r2SCAN run on BiSbIn₂O₆ in Pmn2₁, #31, [001] axis strained uniaxially by +2% finished: average volume per atom = 13.7 A^3/atom
PET-OMAD-S (machine-learned potential) run on Te in R-3, at 0.5 GPa finished: lowest q = 0 optical phonon frequency ν_opt (minus sign if imaginary) = 75.81 cm^-1